r2SCAN+rVV10 run on initially bare InP(110), after adsorbing 16.3 O per nm², removal of one surface atom as PO(g), 1.47 nm² cell (remark: not checked against measurements; a rebuilt layer, which a real surface needn't reach; an upper bound) finished: removal energy (at the easiest site found, with any ligands taken from the surface) = 6.14 eV
rev-vdW-DF2//r2SCAN+rVV10 run on initially bare diamond(100), with symmetric dimers (2×1), after adsorbing 15.8 HF per nm², removal of one surface atom as CF4(g), in-plane supercell area: 1.01 nm2 (remark: not checked against measurements; an upper bound; r2SCAN+rVV10's magnetism here may be an artefact) finished: removal energy (at the easiest site found, with any ligands taken from the surface) = 4.98 eV
RPBE//r2SCAN+rVV10 run on O-precovered Ir(111)-(2×2) (¼ ML, fcc hollows) after F uptake of 23.6 per nm², removal of one surface atom as IrF3(g), in-plane supercell area: 1.02 nm2 (remark: not checked against measurements; a rebuilt layer, which a real surface needn't reach; an upper bound) finished: removal energy (at the easiest site found, with any ligands taken from the surface) = 2.40 eV
HSE06//r2SCAN+rVV10 run on S-covered Ge(100) at 0.8 S atoms/nm², starting from the clean p(2×2) buckled-dimer surface, removal of one surface atom as GeS(g), in-plane supercell area: 1.28 nm2 (remark: not checked against measurements; an upper bound) finished: removal energy (at the easiest site found, with any ligands taken from the surface) = 3.13 eV
HSE06//r2SCAN+rVV10 run on bare hexagonal La2O3(0001) after exchange of 7.5 O/nm², each for 2 F, removal of one surface atom as LaF3(g), in-plane supercell area: 1.20 nm2 (remark: not checked against measurements; a rebuilt layer, which a real surface needn't reach; an upper bound) finished: removal energy (at the easiest site found, with any ligands taken from the surface) = 7.04 eV
r2SCAN+rVV10 run on initially clean Si(111)-(2×2) adatom–rest-atom surface after adsorption of 1.3 Br atoms per nm², removal of one surface atom as SiBr2(g), in-plane supercell area: 1.53 nm2 (remark: not checked against measurements; an upper bound) finished: removal energy (at the easiest site found, with any ligands taken from the surface) = 4.37 eV
r2SCAN+rVV10 run on I-covered Nb(110) at a coverage of 1.1 I atoms/nm², starting from the clean surface, removal of one surface atom as Nb(g), in-plane supercell area: 0.92 nm2 (remark: not checked against measurements; an upper bound) finished: removal energy (at the easiest site found, with any ligands taken from the surface) = 8.09 eV
rev-vdW-DF2//r2SCAN+rVV10 run on Cl-covered Pd(111) at a coverage of 7.6 Cl atoms/nm², starting from the clean surface, removal of one surface atom as Pd(g), in-plane supercell area: 0.79 nm2 (remark: not checked against measurements; an upper bound; its electronic state is in doubt; r2SCAN+rVV10's magnetism here may be an artefact) finished: removal energy (at the easiest site found, with any ligands taken from the surface) = 4.36 eV
r2SCAN+rVV10 run on rearranged form of fluorinated α-Al2O3(1-102), with terminal F and bridging F, after replacing 3.3 O per nm² by 2 F each, removal of one surface atom as AlF3(g), in-plane supercell area: 1.22 nm2 (remark: not checked against measurements; a rebuilt layer, which a real surface needn't reach; an upper bound) finished: removal energy (at the easiest site found, with any ligands taken from the surface) = 3.52 eV
HSE06//r2SCAN+rVV10 run on 4H-SiC(000-1) (top C atoms each bonded to one H) after replacing 9.2 H/nm² with Br, removal of one surface atom as SiBr4(g), in-plane supercell area: 0.98 nm2 (remark: not checked against measurements; a rebuilt layer, which a real surface needn't reach; an upper bound; on the hexagonally stacked one of this polytype's two terraces) finished: removal energy (at the easiest site found, with any ligands taken from the surface) = 3.58 eV
r2SCAN+rVV10 run on GaN(10-10) passivated by one OH on each outermost Ga and one H on each outermost N, after replacing 4.1 OH per nm² by F, removal of one surface atom as GaF3(g), in-plane supercell area: 0.99 nm2 (remark: not checked against measurements; an upper bound) finished: removal energy (at the easiest site found, with any ligands taken from the surface) = 6.99 eV
rev-vdW-DF2//r2SCAN+rVV10 run on (001) surface of monoclinic WO3, bare at first, then loaded with 2.8 HCl per nm², removal of one surface atom as WO2Cl2(g), in-plane supercell area: 1.08 nm2 (remark: not checked against measurements; an upper bound) finished: removal energy (at the easiest site found, with any ligands taken from the surface) = 3.53 eV
rev-vdW-DF2//r2SCAN+rVV10 run on ZrN(100) slab, initially bare, with Br surface coverage of 14.3 atoms per square nanometre, removal of one surface atom as ZrBr4(g), in-plane supercell area: 0.84 nm2 (remark: not checked against measurements; a rebuilt layer, which a real surface needn't reach; an upper bound; its electronic state is in doubt) finished: removal energy (at the easiest site found, with any ligands taken from the surface) = 5.70 eV
rev-vdW-DF2//r2SCAN+rVV10 run on α-cristobalite SiO2(101) in reconstructed form, with surface NH2, after adsorption of 3.7 HCl per nm², removal of one surface atom as H2O(g), in-plane supercell area: 1.63 nm2 (remark: not checked against measurements; an upper bound; the surface is metastable, as it has a lower form) finished: removal energy (at the easiest site found, with any ligands taken from the surface) = 5.02 eV
RPBE//r2SCAN+rVV10 run on I-covered Rh(100) at a coverage of 3.5 I atoms/nm², starting from the clean surface, removal of one surface atom as Rh(g), in-plane supercell area: 1.15 nm2 (remark: not checked against measurements; an upper bound; r2SCAN+rVV10's magnetism here may be an artefact) finished: removal energy (at the easiest site found, with any ligands taken from the surface) = 5.37 eV
HSE06//r2SCAN+rVV10 run on initially adsorbate-free p(2×2) buckled-dimer Si0.5Ge0.5(100), bearing 6.5 adsorbed HF per nm², removal of one surface atom as GeF4(g), in-plane supercell area: 1.23 nm2 (remark: not checked against measurements; a rebuilt layer, which a real surface needn't reach; an upper bound; one random arrangement of the alloy) finished: removal energy (at the easiest site found, with any ligands taken from the surface) = 6.58 eV
RPBE//r2SCAN+rVV10 run on fluorinated rutile GeO2 (110) facet (initially 5.6 bridging and 5.6 terminal F/nm²) at a surface uptake of 1.9 HF/nm², removal of one surface atom as GeF4(g), in-plane supercell area: 1.07 nm2 (remark: not checked against measurements; an upper bound; sensitive to the slab's thickness) finished: removal energy (at the easiest site found, with any ligands taken from the surface) = -0.11 eV